formula	space group	system	method	remark	result
galena (PbS)	Fm-3m	W on Pb's site	DFT-HSE06	spin-orbit coupling matters here, and is left out; less sure for a partly filled d or f shell; a charge may not be stable; this method missed its lab check	transition level (4+/3+) above E_v 0.23 eV; transition level (4+/3+) below E_c 0.57 eV; triple donor level (3+/2+) above E_v 0.35 eV; triple donor level (3+/2+) below E_c 0.46 eV; double donor level (2+/1+) above E_v 0.53 eV; double donor level (2+/1+) below E_c 0.28 eV
zinc blende GaAs	-	Ga-site vacancy next to a Si atom occupying a Ga lattice site (V_Ga–Si_Ga), most favourable atomic arrangement for each defect charge	DFT-r2SCAN	the spin is unsure	acceptor level (0/1-) above E_v 0.16 eV; dε(0/-1)/dP, referenced to the VBM -7 meV/GPa; pressure coefficient of E_C − ε(0/-1) 118 meV/GPa
3C-SiC	-	Mn atom occupying a Si lattice site (Mn_Si), μ_tot(q = -1) = 4 μB, μ_tot(q = -2) = 5 μB	HISS	this method missed its lab check	double acceptor level (1-/2-) above E_v 2.27 eV; double acceptor level (1-/2-) below E_c 0.48 eV
hexagonal GaN	-	Zn atom occupying a Ga lattice site next to a Mg atom occupying a Ga lattice site (Zn_Ga–Mg_Ga), most favourable atomic arrangement for each defect charge	DFT-HSE06	its two charges lie on unlike sites or axes; not checked against measurements	acceptor level (0/1-) above E_v 0.27 eV; dε(0/-1)/dP, referenced to the VBM 1 meV/GPa; pressure coefficient of E_C − ε(0/-1) 37 meV/GPa
adsorbed Cu atom (Cu_ad) on free-standing monolayer 1T-SnS2	-	-	r²SCAN+rVV10	at one charge the adatom has sunk in, nearly as a split interstitial; such values missed their lab check	double donor level (2+/1+) above E_v -0.77 eV; double donor level (2+/1+) below E_c 2.73 eV; charge-state transition energy E(+2/+1) on the absolute vacuum scale -7.89 eV
ordered Mg0.125Zn0.875Se	F-43m, cubic	C atom occupying a Se lattice site (C_Se), ordered alloy, 16e, local environment 3Zn+1Mg, average bond 2.47 Å	DD-RSH-CAM	a charge may not be stable	double donor level (2+/1+) above E_v 0.58 eV; double donor level (2+/1+) below E_c 2.62 eV; donor level (1+/0) above E_v 0.64 eV; donor level (1+/0) below E_c 2.56 eV
zircon-type HfSiO4	-	Se atom occupying an O lattice site (Se_O)	G0W0@r²SCAN + r²SCAN relaxation energies	an unsure finite-size correction; the host's gap may be too narrow; not converged with the cell's size; not checked against measurements	transition level (4+/1+) above E_v 2.12 eV
Si-I	-	interstitial Pt (Pt_i), μ_tot(q = +1) = 1 μB, μ_tot(q = 0) = 0 μB	DFT-r2SCAN	one charge would lose its carrier to a band; depends on the cell's size; this method missed its lab check	donor level (1+/0) above E_v -0.07 eV; donor level (1+/0) below E_c 0.85 eV
zinc-blende CdTe	F-43m	interstitial Te, net spin 0 μB at charge +2 and 1 μB at charge +1	DFT-HSE06	the same atoms are lower as another defect	double donor level (2+/1+) above E_v 0.10 eV; double donor level (2+/1+) below E_c 1.41 eV
cubic Y2O3	Ia-3	F on O's site, net spin 1 μB at charge 0 and 0 μB at charge -1, in a metastable form at charge 0	HISS	it has rearranged away from the named sites; this method missed its lab check	acceptor level (0/1-) above E_v 5.35 eV; acceptor level (0/1-) below E_c 1.07 eV
monoclinic HfO2	-	interstitial Fe (Fe_i), most favourable atomic arrangement for each defect charge	DFT-HSE06	not checked against measurements	double donor level (2+/1+) above E_v 3.45 eV; dε(+2/+1)/dP, referenced to the VBM -3 meV/GPa; pressure coefficient of E_C − ε(+2/+1) 4 meV/GPa
YAG (Y3Al5O12)	-	Cu atom occupying an Y lattice site (Cu_Y)	DD-RSH-CAM	less sure for a partly filled d or f shell; the host's gap may be too wide; this method missed its lab check	acceptor level (0/1-) above E_v 2.60 eV; acceptor level (0/1-) below E_c 5.47 eV; double acceptor level (1-/2-) above E_v 5.95 eV; double acceptor level (1-/2-) below E_c 2.13 eV